Compound	Space group	Case	Functional	Remark	Result
a-HfO₂ with a surface OH coverage of 6.7 per nm²	-	reaction OH* + CF3C2H4SH → C3H4F3S* + H2O, 1.19 nm² supercell	r2SCAN+rVV10	one patch of a glass that a learned potential made	r(Hf–S) for the bond formed, product structure 2.61 angstrom
α-cristobalite SiO₂ (101) with silanol number α_OH = 4.9 nm⁻² (single silanols)	-	N atom (in C7H13HfN2; bonded to 2 H and Hf; accepting an H bond from O) of the adsorbed product of the step O-Hf(C5H5)(NMe2)2* + NH3 → O-Hf(C5H5)(NH2)(NMe2)* + HNMe2 (earlier: HfCp(NMe2)3 binds at O-H and loses NMe2 as HNMe2), surface coverage 0.61 nm⁻²	r2SCAN on r2SCAN+rVV10 geometries	the product may have lower forms	Q_Bader of N (ground state) -1.40 e; net Bader charge of the core-ionized nitrogen atom, core-hole charge included -1.32 e; increase in the adsorbate's Bader electron population with the core hole (an overestimate of the charge transfer) 0.15
clean TiN(100) surface	-	diethyl disulfide adsorbed, 1.16 nm² supercell	rev-vdW-DF2//r2SCAN+rVV10	not checked against measurements	molecular adsorption energy (negative if bound) -0.93 eV
wurtzite GaN	P63mc	interstitial N, charge +1, Cs symmetry	PBEsol at r2SCAN's lattice	-	nitrogen–nitrogen bond distance in the defect centre 1.268 angstrom
the gas-phase dissociative electron attachment e⁻ + CH2tBu → tBu⁻ + CH2	-	parent molecule: neopentyl radical	CCSD(T)//ωB97X-D3(BJ)	not checked against measurements	reaction threshold energy from thermochemistry at 0 K 4.07 eV
aqueous Ge(GeH₃)₂(OH)-SiH₃ + HF reaction (Ge–Si cleavage, SiGe cluster model)	-	1 M etchant, +3 explicit H2O, direct reaction, no adduct formed	LC-ωPBE-D3(BJ)/SMD//B3LYP-D4	this method missed its lab check	Gibbs energy change ΔG for forming the prereaction complex from the separated reactants at 25 °C 16.3 kJ mol⁻¹; ΔG‡ relative to separated reactants (Ge–F forming, Ge–Si breaking, 2 H transfers, 25 °C) 163.9 kJ mol⁻¹; product-complex free energy at 25 °C, referenced to the free reactants -4.2 kJ mol⁻¹
NH₂/NH-terminated amorphous Si₃N₄ (4.3 NH₂/nm², 4.3 NH/nm²)	-	reaction N-H* + HfCp2Cl2 → N-Hf(C5H5)2Cl* + HCl (HfCp2Cl2 = dichlorobis(cyclopentadienyl)hafnium) at a full inhibitor layer of acetic acid (bound by AcOH + NH2* → C2H3O2* + NH3; 4.3 per nm²), less one molecule per cell,, 1.16 nm² supercell	HSE06-D3(BJ)//r2SCAN+rVV10	not checked against measurements; a spectator ligand has slipped on or left its metal; its edge-sharing tetrahedra may be unusually reactive; one patch of a glass that a learned potential made; the slab has a lower form	final-state energy with products adsorbed, relative to reactants at infinite separation 1.74 eV
reaction Ru(dmbd)* → Ru(CH3C(CH)C(CH2)CH3)* + H* on Ru/Si-terminated CsCl-type RuSi(110)	-	dmbd: 2,3-dimethylbutadiene	rev-vdW-DF2	this method missed its lab check	intrinsic activation energy of the surface step, from the adsorbed reactant 1.06 eV
diamond cubic Si	No. 227	pair made of the O interstitial and a substitutional Au dopant, charge 0, spin 1/2, about Cs symmetry, nucleus: Si with 1 O at 1.62 Å, 2 Si at 2.33 Å and 1 Au at 2.42 Å, 3.99 Å from the atom with the most spin	HSE06	-	site spin magnetisation (Voronoi-cell integration) 0.011 electrons; net s-electron spin within the atom's projector augmented-wave sphere -0.001 electrons; atomic p spin population ρ_p (PAW sphere) -0.001 electrons; atomic d spin population ρ_d (PAW sphere) 0.003 electrons
polar orthorhombic (Pca21) ZrO2 with Gd on 6.25% of the cation sites and compensating vacancies on 1.56% of the O sites	-	stress-free, one quasi-random Zr30Gd2O63 cell	r2SCAN+rVV10	-	unit-cell volume per cation site 34.39 Å^3; ⟨δ_polar⟩ of the anions from fluorite sites 0.261 angstrom
isolated slab of 6 cation layers cleaved from bulk rutile SnO₂ (P42/mnm) along the (101) plane	-	both surfaces substituted, each with 1 × (3 O → 2 N) per 27 Å²	one-shot HSE06 on r2SCAN+rVV10 orbitals and geometries	not checked against measurements; the k-mesh can miss a band edge	ionisation energy I (mean of top and bottom faces) 7.41 eV
one cobalt atom adsorbed on the bare (001) face of β-phase Mo₂N	-	-	r2SCAN+rVV10	this method missed its lab check on barriers; the slab's magnetism may be an artefact	lowest hopping diffusion barrier 0.840 eV